Simulation summary

Compound & Space group & System & Method & Remark & Result \\
\hline
an isolated pair of neutral K and Cu atoms & - & lowest electronic state found, head-on collision, by centre-of-mass energy & scalar-relativistic r2SCAN & not checked against measurements & distance of closest approach (at 1000 eV) 0.507 Å; distance of closest approach (at 3000 eV) 0.3384 Å \\
single gas-phase pair of neutral N and P atoms & - & lowest electronic state found, relative to the separate atoms & scalar-relativistic LDA & not checked against measurements & interaction energy (0.8 Å apart) 65.17 eV; interaction energy (0.9 Å apart) 33.98 eV; interaction energy (1 Å apart) 14.66 eV; interaction energy (1.1 Å apart) 3.361 eV; interaction energy (1.2 Å apart) -2.925 eV; interaction energy (1.3 Å apart) -6.143 eV \\
gas-phase dissociative electron attachment e⁻ + GaMe(SiMe3) → GaMe + SiMe3⁻ & - & - & CCSD(T)//ωB97X-D3(BJ) & not checked against measurements & thermochemical threshold energy at 0 K 0.30 eV \\
free-standing (100) slab of polar orthorhombic (Pca21) Hf0.5Zr0.5O2 with 6 cation layers & - & polar axis c, Hf and Zr in alternate planes, with 2 × (O replaced by 2 F) on each face per 26 Å² cell & r2SCAN+rVV10 & not checked against measurements; the k-mesh can miss a band edge & ionisation energy (polarization's positive face) 9.46 eV; ionisation energy (polarization's negative face) 9.57 eV; electron affinity (polarization's positive face) 4.92 eV; electron affinity (polarization's negative face) 5.03 eV; calculated band gap (counting any surface states) 4.54 eV \\
the Σ5 (210)[001] symmetric tilt grain boundary in fcc Au & - & - & RPBE & the same calculation in r2SCAN missed its lab check & grain boundary energy 0.324 J/m² \\
beta-silicon nitride & - & point defect Si_i, in its lowest form at each charge & r²SCAN & not checked against measurements & relaxation volume (charge +1, Fermi level at the valence band top) 4.6 Å³; relaxation volume (charge +1, Fermi level at the conduction band bottom) 6.9 Å³ \\
O-covered Ir(111) (0.25 ML, fcc sites, 2×2) & - & N atom (in C6H19N3Si; bonded to H, 2 C and Si) of reacted SiH(NMe2)3 (rearranged), coverage 0.98 per nm² & r2SCAN on r2SCAN+rVV10 geometries & other products may be lower; the hole is probably overscreened in this small cell & Bader charge of N (with the core hole, counting its charge) -1.31 e; adsorbate's gain of Bader electrons with the core hole (which overstates the charge transfer) 0.49 \\
a-Ga2O3 & - & Ga atom (bonded to 5 O; 3.86 Å from the defect) at an O vacancy (charge 0; the missing O was bonded to 3 Ga; nearest metals Ga at 1.6 Å, Ga at 1.6 Å, Ga at 1.9 Å, Ga at 3.4 Å and Ga at 3.5 Å) & r²SCAN & not checked against measurements; a learned potential made the glass; with the core hole its sign may differ & initial-state Ga 1s binding-energy shift (relative to its element's mean in the defect-free film) 0.55 eV; initial-state Ga 1s binding-energy shift (relative to the same atom without the defect) 0.34 eV \\
CH3CH* → CH2CH* + H* on the Ni/Si-terminated NiSi(010) surface (lattice parameters b < a < c) & - & - & rev-vdW-DF2 & this method missed its lab check; the barrier may be too low, as DFT didn't follow the whole path & activation barrier from the adsorbed reactant 1.09 eV \\
HfSiO4 & I41/amd & vacancy of O, net spin 1 μB at charge -1 and 0 μB at charge -2 & HSE & one charge is never the lowest (negative U); the spin is unsure; a lower electronic state was found; such energies were too low in their lab check & vertical photoionization energy (electron release from charge -2) 1.98 eV; vertical emission energy if radiative (hole capture at charge -2) 5.26 eV \\
tungsten-electrode stack, W(110)/a-HfO2/W(110), with one oxygen vacancy & - & 1.3 Å from the electrode's outer plane at interface 2, at a site bonded to 1 Hf + 3 W, 8.8×10¹³ per cm² & GGA-PBEsol & one site in one model; only its sign was checked against measurements & shift of the electron barrier (positive if the effective work function rises) 0.03 eV \\
the gas-phase reaction HfBr3 → HfBr2 + Br & - & - & a collision-limit estimate on ωB97M(2)//PBE0-D3(BJ) with Lindemann falloff & not checked against measurements & log10 of an upper bound on the rate constant in s⁻¹ (300 °C, in 100 Pa of N2) -25.3 \\
amorphous HfO2 sandwiched between TiN(001) electrodes & - & O atom (bonded to 1 Al at 1.84 Å and 2 Hf at 2.01 to 2.15 Å; bonded to the added Al; 4.4 Å into the amorphous HfO2 from the electrode's outer plane) at Al on N's site (2.6 Å into the amorphous HfO2 from the electrode's outer plane) in a stack & PBEsol ΔSCF on r2SCAN geometries & atoms' shifts narrowly missed their lab check; one small model of the interface; the stack has a lower, rebuilt form; includes a wider rearrangement of the stack; atoms move off their sites; the oxide's binding energies are probably too high & core-level O 1s binding energy (from the Fermi level, calibrated to one measured line) 531.89 eV \\
sapphire (aluminum oxide) & - & F_O-V_Al, charge -1, spin 1/2, about C1 symmetry, nucleus: Al with 6 O at 1.83 to 1.99 Å, 1.93 Å from the atom with the most spin & PBEsol on HSE06 geometries & the isotropic part lacks core polarization & isotropic ²⁷Al hyperfine coupling a -17.0 MHz; axial ²⁷Al hyperfine coupling b (A∥ = a + 2b) 0.88 MHz \\
gas-phase reaction Si(NHEt)(NMe2)3 → SiH(NMe2)3 + HN=CHMe & - & - & CCSD(T)//PBE0-D3(BJ) & not checked against measurements & reaction enthalpy at 298 K 156.1 kJ/mol \\
dissociative ionization of gas-phase MoF3Cl2 by electron impact to give MoF2Cl2⁺ + F + 2e⁻ & - & - & CCSD(T)//ωB97X-D3(BJ) & not checked against measurements; some of this molecule's thresholds have a large triples correction & thermochemical threshold energy at 0 K 12.76 eV \\